{"compound": "elementary step CH3OH(ad) → CH3O(ad) + H(ad) on acac-modified Mo(321) (ligand density 1.8 nm⁻²)", "system": "1.67 nm² cell, acac: acetylacetonate", "method": "RPBE//rev-vdW-DF2", "remark": "the layer has a lower arrangement that the search missed; any barrier to entering the layer is left out", "E_a,app (from the gas-phase reactant) [eV]": 0.61}